Compound & Symmetry & System & observed & Functional & Remark & Result \\
\hline
LuSc3O6 & R3 & - & - & DFT (PBEsol) & - & calculated band gap 4.29 eV \\
Lu2S2BrI & Pmm2 & - & - & r2SCAN0 & - & calculated lowest direct bandgap 4.482 eV \\
Al1 In1 S5 Se1 Zn3 & R3, No. 146 & - & - & DFT (PBEsol) & - & average electron effective mass 0.21 m0 \\
Co1 Ge4 Hf2 Ti1 V4 & Amm2, No. 38 & P = 10 GPa & - & PET-OMat-S (machine-learned potential) & - & lowest q = 0 optical phonon frequency ν$_{opt}$ (minus sign if imaginary) 65.66 cm^-1 \\
As1 Ga5 N4 & Imm2, No. 44 & - & - & hybrid DFT (HSE06) & - & formation energy from the elements -0.33 eV/atom \\
K2SrTa2O7 & I4/mmm & at 9 GPa & - & DSH & - & calculated lowest direct bandgap 5.536 eV \\
Ag1 Cu2 Pt4 Ti3 & Pmmm, No. 47 & - & - & DFT (PBEsol) & - & bulk elastic modulus 194 GPa \\
Ba3 Ca4 O7 & Immm, No. 71 & - & - & hybrid DFT (HSE06) & doubtful & average electron effective mass 0.69 m0 \\
Au3 Pd1 & Fmmm, No. 69 & - & - & DFT (LDA) & - & density of states within about 0.4 eV of the Fermi energy 0.347 states/eV per atom \\
Sc3ZnAl3Si2 & P-62m & - & - & DFT (r2SCAN) & - & atomic volume 17.1 Å³ per atom \\
Au2 Br6 Ra1 & Immm, No. 71 & - & - & PET-MAD-S 1.6 (machine-learned potential) & without LO-TO splitting & highest-frequency Γ mode without LO–TO splitting 217 cm^-1 \\
Cu4Sn & I4/m & +0.8% biaxial strain in the (001) plane & - & DFT (PBEsol) & without LO-TO splitting & highest-frequency Γ mode without LO–TO splitting 202 cm^-1 \\
Ru7 Ti1 & Fmm2, No. 42 & - & - & DFT (PBEsol) & - & Debye temperature from elastic wave velocities 531.8 K \\
In2 S1 Se1 & P2/m, No. 10 & - & - & DFT (LDA) & - & directionally averaged hole effective mass (harmonic mean) 0.577 m0 \\
Ag1 In1 S2 & P3m1, No. 156 & - & Ag1 In1 S2 (chalcopyrite, I-42d): bulk modulus 54.1 GPa & DFT (r2SCAN) & - & bulk elastic modulus 72 GPa \\
As1 Ca2 O7 V1 & Cm, No. 8 & +1% uniaxial strain parallel to [100] & - & r2SCAN+D3(BJ) & - & ε(0) 8.3 \\
Ga2 Se2 Te1 & I4$_{1}$md, No. 109 & +0.5% uniaxial strain parallel to [001] & - & hybrid DFT (HSE06) & - & calculated lowest direct bandgap 2.647 eV; strain-induced change in total energy 0.090 meV per atom; applied uniaxial stress (σ > 0 for tension) 0.195 GPa \\
C1 Mg1 Sc1 Sn1 Ti1 & Pmmm, No. 47 & +0.75% uniaxial strain parallel to [010] & - & PBEsol+DMFT & - & maximum dynamically screened moment of a d shell in the paramagnetic state 0.343 μ_B; maximum equal-time d-shell moment 1.628 μ_B; mass enhancement m*/m 1.302 \\
Ag1 Au1 Ca6 In4 & I4/mmm, No. 139 & - & - & DFT (r2SCAN) & - & density of states within about 0.4 eV of the Fermi energy 0.493 states/eV per atom \\
Cd1 Cu2 S2 Te2 Ti1 & Fmm2, No. 42 & P = 2 GPa & - & SG4 & - & atomic volume 22.6 Å³ per atom \\
Fe3PdP & Pm-3m & - & - & DFT (r2SCAN) & - & atomic volume 14.9 Å³ per atom \\
Ca1 K2 S4 Sn1 & P2/m, No. 10 & - & - & DFT (r2SCAN) & - & average electron effective mass 0.28 m0 \\
α-B & R-3m & - & B (β-rhombohedral, R-3m): static permittivity 10.6 & DFT (r2SCAN) & - & ε(0) 9.2 \\
LuSc2Sn3O6 & C2/m & - & - & DFT (r2SCAN) & - & mean Sc–neighbor distance (6 nearest neighbors) 2.130 angstrom; mean Lu–neighbor distance (6 nearest neighbors) 2.216 angstrom \\